Task: estimate the HSE12 result for AlIn2N3 [I-4m2].
Answer: calculated energy band gap 1.9 eV

Q: What does r²SCAN+D3(BJ)-ATM+SOC give for Ta substituting for Zr in ZrSiC2 [P3m1] (1 in 9) (remark: doubtful)?
A: The substitutional energy is 0.6 eV.

Task: estimate the HISS+SOC result for Te replacing Se (site 2 of 3) in a sheet of ordered MoS0.5Se1.5 (substitution level 1/18) (remark: doubtful).
Answer: electron affinity 4.2 eV

Task: estimate the TM result for the (110) surface of Sc3BiTe2 [I4/mmm] (8.8 Å film).
Answer: N(E) within ~0.2 eV of EF 0.525 states/eV per atom

Task: estimate the HISS result for the Sn4AgCo2(10-11) surface [R-3m] (7.1 Å slab) (remark: doubtful: it includes the strain energy of another functional's geometry).
Answer: specific surface energy 1.0 J m⁻²

Task: estimate the r²SCAN+D3(BJ) result for Cd replacing Sb (5-fold site) in SnIr4Sr2Sb3 [C222] (substitution level 1/9) (remark: doubtful: it includes the strain energy of another functional's geometry).
Answer: substitutional energy 1.7 eV

Q: What does HSE06 give for the NiAgRb2F6(110) surface [Fm-3m] (8.9 Å slab)?
A: The VBM depth below vacuum is 6.6 eV.

Task: estimate the PBEsol result for a neutral Cl vacancy (site 2 of 2) in Cs4HCl2Br [P2/m] (32-atom cell).
Answer: net spin magnetic moment per cell 1 μ_B and largest single-site spin moment (m_max) 0.017 μ_B

Q: What does r²SCAN+D3(BJ)-ATM give for Ti5Ge3 [Fmmm]?
A: The N(E) within ~0.4 eV of EF is 0.970 states/eV per atom.

Task: estimate the HISS result for In substituting for Si (site 1 of 2) in LaYSiO5 [Pc] (1 in 4) (remark: doubtful).
Answer: calculated largest gap near EF 3.133 eV

Task: estimate the r2SCAN result for Cl replacing S (site 4 of 5) in ordered MoReS2.5Te1.5 [Pm] (substitution level 1/10) (remark: doubtful: it includes the strain energy of another functional's geometry).
Answer: substitutional energy 0.7 eV

Q: What does HSE12s give for a (0001) film of Sn3Ni2 (approx. thickness 12 Å, Ge instead of the outermost Sn)?
A: The calculated energy band gap is 0.0 eV.

Q: What does r²SCAN+SOC give for CdSr2Sb2 [Cmc21] (remark: doubtful: it includes the strain energy of another functional's geometry)?
A: The enthalpy of formation is -1.0 eV atom⁻¹.

Task: estimate the r2SCAN result for HfPdAgIn [F-43m].
Answer: N(E) within ~0.4 eV of EF 0.372 states/eV per atom

Q: What does r²SCAN+SOC give for the InMg5(100) surface [Amm2] (9.7 Å slab)?
A: The work function is 3.6 eV.

Task: estimate the PBEsol+DMFT result for MnSc6As2 [P-62m].
Answer: largest local d moment surviving at long times in the paramagnet 0.229 μ_B and max. d-shell μ_inst 2.112 μ_B

Q: What does HSE06 give for In replacing Zn in ZnNi4U [F-43m] (substitution level 1/4)?
A: The substitutional energy is 0.2 eV.

Task: estimate the TM result for D022 Ga3Hf [I4/mmm].
Answer: N(E) within ~0.4 eV of EF 0.272 states/eV per atom

Q: What does v2-sregTM give for Mg2NiSi [P63/mmc]?
A: The calculated energy band gap is 0.0 eV.

Q: What does r2SCAN give for neutral H at an interstitial site in Pd6Ba2BAs [C2/m] (30-atom cell, μi = μi(pure element))?
A: The E_form is 0.0 eV.

Task: estimate the HISS+SOC result for RhTeBr [C2/m].
Answer: calculated energy band gap 1.8 eV

Task: estimate the PBEsol result for a (11-20) film of Bi2SnHg (roughly 9 Å in thickness, a {110} face of the cubic parent, outermost mercury substituted with magnesium).
Answer: work function 4.2 eV

Q: What does PBEsol give for Y3SnTe2 [C2/c]?
A: The N(E) within ~0.4 eV of EF is 0.326 states/eV per atom.

Task: estimate the PBEsol result for NiNbGe [I4/mmm].
Answer: cell volume per atom 14 Å^3/atom

Task: estimate the r²SCAN+rVV10 result for the AlNi3(100) surface [Pmmn] (8.1 Å slab).
Answer: specific surface energy 2.4 J m⁻²

Task: estimate the HSE06 result for a neutral Sc-on-Hf antisite in ScHfZr2 [P4/mmm] (32-atom cell, from the pure elements) (remark: doubtful: it includes the strain energy of another functional's geometry).
Answer: E_form -0.2 eV

Task: estimate the BLYP+U+D3(BJ) result for a sheet of HoSI [Pmmn] (layer number N = 1).
Answer: largest single-site spin moment (m_max) 3.987 μ_B

Q: What does r²SCAN+D3(BJ) give for Br substituting for S (site 2 of 3) in Ta2PdS6 [C2/m] (1 in 18)?
A: The unit cell dimension a is 12.01 angstrom, the lattice parameter b is 3.284 angstrom, the c-axis length is 10.09 angstrom, the mean distance between the dopant and its 3 nearest neighbours is 2.639 angstrom and the volume change per atom is 1.984 %.

Q: What does PET-MAD-S 1.6 (machine-learned potential) give for the Cs2PoAt6(111) surface [Fm-3m] (6.9 Å slab)?
A: The specific surface energy is 0.1 J m⁻².

Task: estimate the r2SCAN result for Rh replacing Ag in chalcopyrite InAgTe2 (substitution level 1/10).
Answer: substitutional energy 1.3 eV

Task: estimate the WC result for the Ag2SiTe3(010) surface [P21/c] (10.9 Å slab).
Answer: electron affinity 4.1 eV

Task: estimate the SOGGA result for AuCrHfSi2 [I-4m2].
Answer: magnetization M 0.4 Bohr magnetons per atom